Computed values

HSE06-D3(BJ)//r2SCAN+rVV10 run on amorphous HfO2 with 6.7 OH per nm², reaction O-H* + Si2H6 → O-SiH2(SiH3)* + H2, 1.19 nm² cell (remark: not checked against measurements; one patch of a glass that a learned potential made) finished: energy of the adsorbed products relative to the separated reactants = -0.68 eV, net reaction energy with reactants and products at infinite separation = -0.55 eV, byproduct desorption energy, E_des = 0.13 eV
RPBE//r2SCAN+rVV10 run on bare (100) face of copper, MoCl5 adsorbed, 1.01 nm² cell (remark: not checked against measurements) finished: non-dissociative adsorption energy (negative if bound) = -1.52 eV